Computed values

WSi2 [I4/mmm], Co migration by the interstitial mechanism | RPBE on r2SCAN geometries (remark: not checked against measurements; may not be converged with the cell's size) | transition-state solution energy of Co, highest saddle, vs. elemental bulk Co 5.66 eV
ZrB₂ [P6/mmm], Wᵢ diffusion | RPBE on r2SCAN geometries (remark: not checked against measurements; may not be converged with the cell's size; a lower path may be missing) | transition-state solution energy of W, highest saddle, vs. elemental bulk W 14.44 eV
TiB2 [P6/mmm], Cu migration by the interstitial mechanism | PBEsol on r2SCAN geometries (remark: not checked against measurements; may not be converged with the cell's size) | transition-state solution energy of Cu, highest saddle, vs. elemental bulk Cu 8.98 eV
Ti [P6₃/mmc], Cuᵢ diffusion | r2SCAN (remark: not checked against measurements) | transition-state solution energy of Cu, highest saddle, vs. elemental bulk Cu 2.21 eV